With ωB97M-V/C-PCM//B3LYP-D4, we obtain for In–O bond cleavage in InCl2(H2O)-OIn(OH)2(H2O) (a cluster model of In2O3) by HCl in aqueous solution (with 3 extra explicit solvent waters and 1 molar etchant (already assembled), an alternative to the lowest-lying pathway found, new ligand first attaches to the metal center) (remark: this method missed its lab check; the metal has fewer neighbors than in many solids, so may react far more easily than its film; the metal may hold too few waters; ωB97M-V's barriers on metals are below measured ones; forms with a further bridge, which can be much lower, were left out) a ΔG‡(25 °C, largest rise from reactants or any earlier minimum) of 63.1 kJ mol⁻¹.
Calculations on the aqueous reaction of HF with Si(NH2)2(OH)–NHSiH3 (a molecular model of silicon nitride) to cleave the Si–N linkage (associative alternative to the lowest reaction path identified, at 1 M etchant with 4 more explicit waters) with ωB97M-V/C-PCM//B3LYP-D4 (remark: this method missed its lab check; ωB97M-V's Si-N barriers are far below those from measured etch rates) yield a ΔG‡(25 °C, largest rise from reactants or any earlier minimum) of 63.4 kJ mol⁻¹.
Calculations on the aqueous oxidation of the Si-Sb bond of SiH2(OH)-SbH2 (a cluster model of antimony-doped silicon) by ClO⁻ (3 extra explicit H2O, [etchant] = 1 M, multistep oxidation, not the lowest path found) with LC-ωPBE-D3(BJ)/SMD//B3LYP-D4 (remark: this method missed its lab check; only the oxidant's O transfer was searched, and its Cl transfer may be much faster) yield a ΔG‡(25 °C, largest rise from reactants or any earlier minimum) of 47.1 kJ mol⁻¹.
With DLPNO-CCSD(T)/CBS//B3LYP-D4 plus ωB97M-V/SMD solvation, we obtain for cleavage of the Si-C bond in SiF3-CH2F by aqueous F⁻, a cluster model for as-deposited and plasma-treated low-k dielectrics (associative attack at 1 molar etchant, with 3 more water molecules included explicitly) (remark: this method missed its lab check) a ΔG‡(25 °C, largest rise from reactants or any earlier minimum) of 129.1 kJ mol⁻¹ and a log10 of the Eyring rate constant per bond (s⁻¹) at 25 °C and 1 M etchant of -9.8.
With PBE0-D3(BJ)/SMD//B3LYP-D4, we obtain for the reaction of HF2⁻(aq) with the low-k SiOCH model cluster Si(CH3)(OH)2-OSiH3 that cleaves the Si–O bond (associative attack at 1 molar etchant, with 6 more water molecules included explicitly) (remark: this method missed its lab check) a ΔG‡(25 °C, largest rise from reactants or any earlier minimum) of 62.3 kJ mol⁻¹ and a log10 of the Eyring rate constant per bond (s⁻¹) at 25 °C and 1 M etchant of 1.9.
With ωB97M-V/SMD//B3LYP-D4, we obtain for neutral Si–O bond hydrolysis in Si(OSiH3)(OH)2–OSiH3 (SiO2 cluster model) in water (associative pathway in pure water, 4 extra explicit H2O) (remark: this method missed its lab check) a ΔG‡(25 °C, largest rise from reactants or any earlier minimum) of 81.1 kJ mol⁻¹ and a log10(k_Eyring/s⁻¹) per bond at 25 °C in pure water of -1.4.
With LC-ωPBE-D3(BJ)/SMD//B3LYP-D4, we obtain for breaking of the Si-O bond of Si(OH)3-OH by the OH⁻ anion in aqueous medium (associative attack at 1 molar etchant, with 6 more water molecules included explicitly) (remark: this method missed its lab check) a ΔG‡(25 °C, largest rise from reactants or any earlier minimum) of 59.4 kJ mol⁻¹ and a log10 of the Eyring rate constant per bond (s⁻¹) at 25 °C and 1 M etchant of 2.4.
With ωB97M-V/C-PCM//B3LYP-D4, we obtain for the aqueous cleavage of the Sn-O bond of Sn(OH)3-OZn(OH)(H2O)2 (a cluster model of an oxide of In, Ga, Zn or Sn, such as IGZO or ITO) by H3PO4 (3 further explicit waters, etchant at 1 mol/L, a path on which the metal first binds the new group) (remark: this method missed its lab check; the metal has fewer neighbors than in many solids, so may react far more easily than its film; the metal may hold too few waters; ωB97M-V's barriers on metals are below measured ones; forms with a further bridge, which can be much lower, were left out) a ΔG‡(25 °C, largest rise from reactants or any earlier minimum) of 47.1 kJ mol⁻¹ and a log10 of the Eyring rate constant per bond (s⁻¹) at 25 °C and 1 M etchant of 4.5.